According to SCAN, the (10-10) surface plane of wurtzite AlSb (P63mc, no. 186) (7.5-Å-thick slab) (remark: doubtful: it includes the strain energy of another functional's geometry) has a surface energy per unit area of 0.60 J/m^2.

According to EAM (force field), the (100) surface plane of monoclinic Al2Cu (C2/m, no. 12) (13.4-Å-thick slab) has a surface energy per unit area of 1.27 J/m^2.